First-principles data

| Compound | Space group | Case | Theory | Remark | Minimum Al–Al nearest-neighbor distance [Å] | Shortest Al–Sc distance [Å] | Minimum Sc–Sc nearest-neighbor distance [Å] |
|---|---|---|---|---|---|---|---|
| Sc2Al | P63/mmc, hexagonal | anti-site disordering, LRO parameter 0.01, ordered = 1, random = 0 | GGA-PBEsol | the lattice partly rebuilt itself on relaxing; a cell changed shape, which a film might not allow | 2.52 | 2.67 | 2.74 |